{"formula": "substrate-free ZrO2 film with a thickness of 8 cation layers, cut parallel to the (011) plane of the polar Pca21 crystal", "case": "polar axis c, with 1 × (NH2⁻ added on the positive face and H⁺ added on the negative face) per 38 Å² cell", "xc": "r²SCAN+rVV10", "remark": "not checked against measurements", "polar displacement in the middle of the film as a fraction of the bulk value, along the bulk displacement direction [%]": 107, "magnitude of the cation off-centring relative to the anions, parallel to the surface, at the centre of the film [Å]": 0.220, "polar displacement of cations relative to anions at the film center, toward the positive surface [Å]": 0.219}
{"formula": "a free-standing (101) film of 12 cation layers cut from polar orthorhombic (Pca21) Hf0.5Zr0.5O2", "case": "polar axis c, Hf and Zr in alternate planes, 1×2 cell, with 1 × (O²⁻ added on the positive face and O²⁻ taken off on the negative face) per 74 Å² cell", "xc": "r²SCAN+rVV10", "remark": "not checked against measurements", "polar displacement in the middle of the film as a fraction of the bulk value, along the bulk displacement direction [%]": 106, "magnitude of the cation off-centring relative to the anions, parallel to the surface, at the centre of the film [Å]": 0.217, "polar displacement of cations relative to anions at the film center, toward the positive surface [Å]": 0.218}
{"formula": "substrate-free HfO2 film with a thickness of 6 cation layers, cut parallel to the (001) plane of the polar Pca21 crystal", "case": "polar axis c, 1×2 cell, with 3 × (F⁻ added on the positive face and O replaced by F on the negative face) per 52 Å² cell", "xc": "r²SCAN+rVV10", "remark": "not checked against measurements; it may have no barrier to the lower form; only metastable", "polar displacement in the middle of the film as a fraction of the bulk value, along the bulk displacement direction [%]": 164, "magnitude of the cation off-centring relative to the anions, parallel to the surface, at the centre of the film [Å]": 0.037, "polar displacement of cations relative to anions at the film center, toward the positive surface [Å]": 0.470}